heavily scandium-doped InAs (F-43m, 1.1×10²¹ dopant atoms/cm³ on 6.25% of the indium sites), periodic impurity array (q = 0), undoped r2SCAN+rVV10 latt. params., w/o SOC | HSE06 on r²SCAN geometries (remark: not checked against measurements) | mean energy of the lowest Sc d level in the conduction band (above the valence band edge) 2.30 eV | bottom of the lowest Sc d level in the conduction band (above the valence band edge) 2.28 eV | top of the lowest Sc d level in the conduction band (above the valence band edge) 2.32 eV | filling of the lowest Sc d level in the conduction band 0.0 % | share on Sc of the lowest Sc d level in the conduction band 52 %